Simulation summary

When ZnNaRbO2 (C2/c, no. 15) is calculated with mBEEF (remark: doubtful: it includes the strain energy of another functional's geometry), the formation energy is -1.52 eV per atom. We ran MS1 on LaO2 (Fm-3m, no. 225) and found that its volume is 15.7 Å³ per atom. We ran MS0 on W3VSe8 (P-6m2) (+0.8% biaxial strain in the (10-10) plane) and found that its largest spin moment on one atom is 1.132 μB. We ran HSE06 on MnS2 (P4_2/mnm, no. 136) (remark: doubtful: this method may have relaxed the cell to another structure than the given one) and found that its formation energy is -0.29 eV per atom. Experimentally, MnS2 (Pa-3) has a formation enthalpy of -0.774 eV/atom (298 K). When TiHfO4 (P4/nmm, no. 129) is calculated with HSE06, the calculated band gap is 2.81 eV. When TiHfO4 (orthorhombic, Pbcn) is measured, the optical gap is 3.42 eV (film, annealed, indirect allowed transition, XPS Hf:Ti 0.38:0.62, optical absorption). We ran HLE17 on GaAlSe2 (Cm, no. 8) (constrained to the AlGaTe2 lattice) and found that its calculated smallest direct gap is 0.972 eV. We ran PBEsol+DMFT on Ni3Sb (P63/mmc) and found that its largest lasting moment of a d shell in the paramagnet is 0.087 μB, its largest instantaneous moment of a d shell is 0.975 μB and its mass enhancement of the quasiparticles is 1.510. We ran HSE06 on CsIn3 (I-4m2) (-1% uniaxial strain along [001]) and found that its mean transverse strain is 0.177 %.